Formula  System  Theory  Remark  VEA [eV]  EA_ad [eV]  Vertical detachment energy of the anion [eV]
gaseous SiFBr  name: bromofluorosilylene  CCSD(T)//ωB97X-D3(BJ)  not checked against measurements  0.67  0.92  1.15